First-principles data

With AM05, we obtain for AuSbSn (R-3m) (on the lattice of CuSbSn) a calculated bandgap of 0.0 eV. Calculations on Hf2Ni2Zn3 (C2/m) with DFT (r2SCAN) yield a density of states within about 0.2 eV of the Fermi energy of 0.502 states/eV per atom. With DFT (PBEsol), we obtain for CuGaHg₂S₄ (Fmm2, orthorhombic) a volume of 22 Å³/atom. Calculations on delta-oxovanadium(V) phosphate (+2% strain along the [001] axis, no transverse cell relaxation) with DD-r2SCANH yield a calculated lowest direct band-gap energy E_dir of 4.492 eV.